{"formula": "Sn2Si4C5Ge", "sg": "P3m1, trigonal", "case": "neutral V_C (site 2 of 5), relative to the pure elements, supercell of 36 atoms", "xc": "LDA", "remark": "doubtful: it includes the strain energy of another functional's geometry", "formation energy E_f [eV]": 2.9}
{"formula": "Nb2AsP", "sg": "Imm2, orthorhombic", "case": "neutral V_Nb (next to 2 As and 4 P), -0.75% biaxial strain in the (001) plane ({001} in the parent tetragonal cell), 36-atom supercell, referenced to the pure elements", "xc": "PBEsol", "formation energy E_f [eV]": 4.4}
{"formula": "Ba3HfTi2O9", "sg": "Cmm2, orthorhombic", "case": "neutral V_O (next to 1 Hf and 1 Ti), relative to the pure elements, supercell of 30 atoms", "xc": "r2SCAN", "remark": "doubtful: it includes the strain energy of another functional's geometry", "formation energy E_f [eV]": 6.6}
{"formula": "chalcopyrite AgInSe2", "sg": "I-42d, tetragonal", "case": "neutral V_In, relative to the pure elements, supercell of 32 atoms", "xc": "PET-OMAD-S+D3(BJ) (machine-learned potential)", "formation energy E_f [eV]": 3.2}
{"formula": "rock-salt BaSe", "sg": "Fm-3m", "case": "neutral O interstitial, 32-atom cell, Ba-rich", "xc": "PBE+D3(BJ)", "remark": "doubtful: it includes the strain energy of another functional's geometry", "formation energy E_f [eV]": -0.8}
{"formula": "AlP", "sg": "Pa-3, cubic", "case": "neutral V_P, supercell size: 32 atoms, chemical potential limit: Al-rich", "xc": "PBEsol", "formation energy E_f [eV]": 2.2}
{"formula": "ScZnInO4", "sg": "R3m, rhombohedral", "case": "neutral O_i, relative to the pure elements, supercell of 28 atoms", "xc": "MACE-MPA-0 (machine-learned potential)", "formation energy E_f [eV]": 0.8}
{"formula": "CdAl4", "sg": "R-3m, rhombohedral", "case": "neutral V_Cd, supercell size: 35 atoms, chemical potential limit: Cd-rich", "xc": "r2SCAN", "remark": "doubtful: it includes the strain energy of another functional's geometry", "formation energy E_f [eV]": -0.1}
{"formula": "Bi3Te2Se", "sg": "P3m1, trigonal", "case": "neutral V_Bi (site 4 of 6), relative to the pure elements, supercell of 36 atoms", "xc": "MACE-MPA-0+D3(BJ) (machine-learned potential)", "formation energy E_f [eV]": 1.5}
{"formula": "WMoSTe3", "sg": "P3m1", "case": "neutral S interstitial, 24-atom cell, from the pure elements", "xc": "rev-vdW-DF2", "formation energy E_f [eV]": 2.5}
{"formula": "InAl3O6", "sg": "R3, rhombohedral", "case": "neutral V_O (4-fold site), relative to the pure elements, supercell of 40 atoms", "xc": "r2SCAN", "remark": "doubtful: it includes the strain energy of another functional's geometry", "formation energy E_f [eV]": 5.3}
{"formula": "BiSb3Se6", "case": "neutral V_Se (site 1 of 6) in a sheet, relative to the pure elements, supercell of 20 atoms", "xc": "PET-OMat-S (machine-learned potential)", "formation energy E_f [eV]": 1.5}
{"formula": "MgCdZn4O6", "sg": "P3m1, trigonal", "case": "neutral V_Zn (site 3 of 4), relative to the pure elements, supercell of 36 atoms", "xc": "PBEsol", "formation energy E_f [eV]": 5.5}
{"formula": "SnSi2CGe2", "sg": "P3m1, trigonal", "case": "neutral H_i, -2% biaxial strain in the (0001) plane of the ordered structure, 54-atom supercell, referenced to the pure elements", "xc": "r2SCAN+D3(BJ)-ATM", "remark": "doubtful", "formation energy E_f [eV]": 1.0}
{"formula": "epsilon-ZrH2", "sg": "I4/mmm", "case": "neutral H interstitial, 24-atom cell, H-rich", "xc": "LDA", "remark": "doubtful: it includes the strain energy of another functional's geometry", "formation energy E_f [eV]": 0.1}
{"formula": "Ga5Al2P2As5", "sg": "Cm, monoclinic", "case": "neutral V_As (site 4 of 5), relative to the pure elements, supercell of 42 atoms", "xc": "SevenNet-l3i5 (machine-learned potential)", "formation energy E_f [eV]": 2.6}
{"formula": "Ca6O4SeS", "sg": "P-3m1, trigonal", "case": "neutral V_Ca (next to 3 O and 3 S), relative to the pure elements, supercell of 36 atoms", "xc": "SevenNet-l3i5 (machine-learned potential)", "formation energy E_f [eV]": 4.9}
{"formula": "PdCu7", "sg": "Pmmm, orthorhombic", "case": "neutral V_Cu (site 1 of 4), supercell size: 32 atoms, chemical potential limit: Pd-rich", "xc": "MACE-MPA-0 (machine-learned potential)", "formation energy E_f [eV]": 1.1}
{"formula": "beta-Ge3N4", "case": "neutral V_N (site 1 of 2), supercell size: 28 atoms, chemical potential limit: Ge-rich", "xc": "MACE-MPA-0 (machine-learned potential)", "formation energy E_f [eV]": 1.7}
{"formula": "In3P2As", "sg": "P3m1", "case": "neutral As-on-In antisite (next to 3 As and 1 P), 24-atom cell, from the pure elements", "xc": "PBE", "remark": "doubtful: it includes the strain energy of another functional's geometry", "formation energy E_f [eV]": 1.6}
{"formula": "CsGaTe2", "sg": "C2/c", "case": "neutral Te vacancy (site 5 of 5), 32-atom cell, from the pure elements", "xc": "PBEsol", "formation energy E_f [eV]": 2.2}
{"formula": "ScNbSi2", "sg": "Pmc21", "case": "neutral Si vacancy (next to 3 Nb, 4 Sc and 2 Si), 32-atom cell, from the pure elements", "xc": "r2SCAN", "remark": "doubtful: it includes the strain energy of another functional's geometry", "formation energy E_f [eV]": 2.6}
{"formula": "Ga2AlP3", "sg": "P3m1", "case": "neutral P-on-Ga antisite (site 1 of 2), 24-atom cell, from the pure elements", "xc": "PET-OMat-S+D3(BJ) (machine-learned potential)", "formation energy E_f [eV]": 2.4}
{"formula": "Cs3NbO8", "sg": "I-42m, tetragonal", "case": "neutral V_Cs (8-fold site), relative to the pure elements, supercell of 48 atoms", "xc": "r2SCAN", "formation energy E_f [eV]": 4.2}
{"formula": "MgZn3O4", "sg": "I-42m", "case": "neutral Zn vacancy (site 2 of 2), 32-atom cell, from the pure elements", "xc": "PBEsol+D3", "remark": "doubtful: it includes the strain energy of another functional's geometry", "formation energy E_f [eV]": 6.2}
{"formula": "Mg4S2SeTe", "sg": "Cmmm, orthorhombic", "case": "neutral V_Se, relative to the pure elements, supercell of 32 atoms", "xc": "PBEsol", "formation energy E_f [eV]": 3.7}
{"formula": "marcasite FeS2", "sg": "Pnnm", "case": "neutral H interstitial, 48-atom cell, Fe-rich", "xc": "r2SCAN", "formation energy E_f [eV]": 2.4}
{"formula": "wurtzite AlAs", "sg": "P63mc, hexagonal", "case": "neutral As_i, supercell size: 36 atoms, chemical potential limit: Al-rich", "xc": "PBEsol", "formation energy E_f [eV]": 3.5}
{"formula": "Rb4Pd3Ni3S8", "sg": "C2, monoclinic", "case": "neutral Ni_Pd (site 3 of 3), relative to the pure elements, supercell of 36 atoms", "xc": "r2SCAN", "formation energy E_f [eV]": -0.1}
{"formula": "Ti2W2Cu", "sg": "Cm, monoclinic", "case": "neutral V_Cu, relative to the pure elements, supercell of 25 atoms", "xc": "r2SCAN", "remark": "doubtful: it includes the strain energy of another functional's geometry", "formation energy E_f [eV]": 1.6}
{"formula": "ZrNi2", "sg": "Fd-3m, cubic", "case": "neutral Ni_Zr, supercell size: 24 atoms, chemical potential limit: Ni-rich", "xc": "PBEsol", "remark": "doubtful: it includes the strain energy of another functional's geometry", "formation energy E_f [eV]": -1.2}
{"formula": "C3Si", "sg": "P-4m2, tetragonal", "case": "neutral Si_C (next to 2 C and 2 Si), biaxially strained by +1% in the (001) plane, supercell of 32 atoms, silicon-rich", "xc": "MS2", "remark": "doubtful: it includes the strain energy of another functional's geometry", "formation energy E_f [eV]": 3.7}